Simulation summary

| Crystal | Symmetry | Functional | avg. Bader charge (V) [e] | avg. Bader charge (Mo) [e] | avg. Bader charge (Si) [e] | avg. Bader charge (O) [e] |
|---|---|---|---|---|---|---|
| V2MoSiO6 | P1 | r²SCAN+U | 1.75 | 1.87 | 3.31 | -1.45 |